First-principles data

compound	symmetry	functional	remark	result	expt.
ordered Ta0.5Nb0.5W	F-43m	PBE	-	elastic tensor component C44 62.38 GPa; Poisson's ratio from the Hill-averaged bulk and shear moduli 0.360; longitudinal sound velocity v_l (polycrystalline) 4.658 km/s; v_t (polycrystal) 2.178 km/s; Debye temperature Θ_D from the average sound velocity 284.6 K	-
In2GaSb3	P3m1	PBEsol	-	elastic tensor component C44 19.76 GPa; Poisson's ratio from the Hill-averaged bulk and shear moduli 0.290; Vickers hardness (empirical model) 3.308 GPa; longitudinal sound velocity v_l (polycrystalline) 3.623 km/s; v_t (polycrystal) 1.971 km/s; Debye temperature Θ_D from the average sound velocity 204.9 K	-
MgAlCH	P4/mmm	SevenNet-0 (machine-learned potential)	doubtful: it relaxed to a cell whose proportions differ from the given one's by over 8%	elastic tensor component C44 56.04 GPa	-
ordered GaSb0.8As0.2	R3m	PET-OMat-S (machine-learned potential)	-	elastic tensor component C44 26.06 GPa; Poisson's ratio from the Hill-averaged bulk and shear moduli 0.237; Vickers hardness (empirical model) 4.461 GPa; longitudinal sound velocity v_l (polycrystalline) 4.039 km/s; v_t (polycrystal) 2.371 km/s; Debye temperature Θ_D from the average sound velocity 255.4 K	-
BaSrRu2O6	P4/mmm	MACE-MPA-0 (machine-learned potential)	-	elastic tensor component C44 67.39 GPa	-
TaCo2Al	P4/mmm	SevenNet-l3i5 (machine-learned potential)	doubtful: it relaxed to a cell whose proportions differ from the given one's by over 8%	elastic tensor component C44 79.99 GPa; Poisson's ratio from the Hill-averaged bulk and shear moduli 0.390; longitudinal sound velocity v_l (polycrystalline) 5.383 km/s; v_t (polycrystal) 2.285 km/s; Debye temperature Θ_D from the average sound velocity 327.0 K	-
rock-salt CdTe	Fm-3m	WC	-	elastic tensor component C44 16.03 GPa; Poisson's ratio from the Hill-averaged bulk and shear moduli 0.331; longitudinal sound velocity v_l (polycrystalline) 3.670 km/s; v_t (polycrystal) 1.844 km/s; Debye temperature Θ_D from the average sound velocity 205.9 K	CdTe (F-43m): longitudinal speed of sound = 3.08 km/s, Debye temperature = 160 K (calorimetric, limit T to 0 K); CdTe (zincblende, F-43m): Poisson's ratio = 0.41, transverse speed of sound = 1.7 km/s (300 K)
Ta2MoCo9	R3m	MACE-MPA-0 (machine-learned potential)	-	elastic tensor component C44 94.06 GPa	-